* orthorhombic CsCuO [Cmcm, No. 63], temperature: 600, bands: hse06, carriers: holes, doping: 19: r2SCAN's bands fitted to HSE06's (with spin-orbit coupling) HSE06 band gap of the underlying bands, including spin–orbit coupling 2.25 eV
* (101̄1) rhombohedral ordered RuTe₁.₇₅Se₀.₂₅ surface [R3, No. 146]: r2SCAN meta-GGA surface energy σ 0.86 J/m^2
* orthorhombic La₃Ni₄P₄ [Immm, No. 71]: r2SCAN meta-GGA mean atomic volume 17.3 Å³/atom
* cubic MnIr₂O₄ [Fd3̄m, No. 227], temperature: 300: Boltzmann equation in PET-OMat, on a structure that the potential relaxed and DFT didn't wave-like tunneling fraction of κL at 300 K from the Boltzmann transport equation with a machine learning potential 1.39 %, fractional four-phonon scattering rate Γ4/Γ_tot of heat-carrying phonons at 300 K from the Boltzmann transport equation (BTE) using an ML interatomic potential 12.4 %, phonon mean free path at 50% cumulative lattice thermal conductivity at 300 K (BTE, machine-learning potential) 90.4 nm, BTE-calculated a-axis lattice thermal conductivity κL at T = 300 K using a machine learning potential (MLP) 29.10 W/m·K, lattice thermal conductivity κb at 300 K from BTE calculations with an ML potential 29.10 W/m·K, c-axis lattice thermal conductivity at 300 K from the Boltzmann transport equation with a machine-learned potential 29.10 W/m·K
* orthorhombic Ba₅Ca₂Rh₃ [Cmc2₁, No. 36]: r2SCAN meta-GGA mass density 5.15 g/cm³, E_hull (compound itself excluded from the hull) 65 meV/atom, energy of cohesion 3.27 eV atom⁻¹, total density of states (TDOS) at EF 0.61 per eV per atom
* orthorhombic NaAl(CN₂)₂ [Pnnm, No. 58]: B3LYP (remark: without LO-TO splitting) ω_max(Γ) 2305 cm⁻¹
* triclinic ordered Sb₂Se₂.₂₅S₀.₇₅ [P1̄, No. 2]: HSE06 hybrid DFT computed smallest valence-to-conduction band separation at the same k-point 1.57 eV, computed electronic band gap Eg with SOC included 1.42 eV
* hexagonal barium monoxide (BaO) [P6₃/mmc, No. 194]: r2SCAN, at 0 K, by one route Psp 0 μC cm⁻²
* monoclinic ordered Hg₀.₂₅Cd₀.₅Zn₀.₂₅Sb [Pc, No. 7]: HSE06 hybrid DFT computed bandgap energy 0.31 eV
* (1 0 2̄) monoclinic Sn(TeO₃)₂ surface [P2₁/c, No. 14]: r2SCAN+rVV10 ionization potential (IP) 7.20 eV
* HP3-silicon(IV) sulfide, temperature: 300: DFT (PBEsol) phonon contribution to the thermal conductivity along c at 300 K (Peierls–Boltzmann equation, GGA-PBEsol) 11.80 W/m·K
* GaAl3N4 [P-4m2]: HSE06 hybrid DFT total magnetic moment per atom 0.00 μB/atom
* cubic CdIn₆Sb₄Se₄ [F4̄3m, No. 216]: r2SCAN+rVV10 bulk modulus K 38 GPa
* trigonal Y₇Cu₂P₃S₅ [P3m1, No. 156]: r2SCAN meta-GGA mass density 4.84 g/cm³, E_hull (compound itself excluded from the hull) 93 meV/atom, energy of cohesion 5.48 eV atom⁻¹, total density of states (TDOS) at EF 0.25 per eV per atom
* rhombohedral bismuth monotelluride (BiTe) [R3̄m, No. 166]: r2SCAN+rVV10 bulk modulus K 51 GPa
* cubic cadmium(II) selenide (CdSe) [Pa3̄, No. 205], (1 1 1) face: r2SCAN meta-GGA surface energy σ 0.34 J/m^2
* orthorhombic La₃AgIn₂Se₈ [Cmc2₁, No. 36]: r2SCAN meta-GGA highest principal lattice thermal conductivity (LTC) at 300 K from an r2SCAN phonon BTE calculation 0.93 W/m·K
* (2 2 1) cubic ordered W₀.₅Mo₀.₅Tc surface [Fm3̄m, No. 225]: r2SCAN meta-GGA surface energy σ 3.00 J/m^2
* tetragonal Fe₂RuBe₂Si₃ [P4/mmm, No. 123]: r2SCAN meta-GGA formation energy per atom -0.33 eV atom⁻¹
* trigonal KFePt₂O₆ [P3̄1m, No. 162], temperature: 300: Boltzmann equation in r2SCAN+U mean relative phonon linewidth at 300 K (r2SCAN+U) 2.1 %, off-diagonal share of the phonon thermal conductivity at 300 K in an r2SCAN+U BTE calculation 3.91 %
* monoclinic Tl₂VO₃ [P2₁/m, No. 11]: r2SCAN+U computed smallest valence-to-conduction band separation at the same k-point 0.37 eV, computed electronic band gap Eg with SOC included 0.32 eV
* triclinic Ba₈Bi₆O₂₁ [P1̄, No. 2]: r2SCAN meta-GGA formation energy per atom -2.06 eV atom⁻¹
* hexagonal diplatinum silicide (Pt₂Si) [P6₃/mmc, No. 194]: r2SCAN meta-GGA current spin polarization P (majority minus minority) 0.00 %, minimum directional plasma frequency 4.72 eV, free-carrier plasma frequency along the direction where it is highest 5.45 eV, ρλ product 13.4 10⁻¹⁶ Ω m², resistivity–mean free path product along the most favorable axis 13.3 10⁻¹⁶ Ω m², product of bulk resistivity and mean free path along the least favourable axis 13.5 10⁻¹⁶ Ω m²
* tetragonal ThSn₃N [P4/nmm, No. 129]: r2SCAN+rVV10 mean atomic volume 24.9 Å³/atom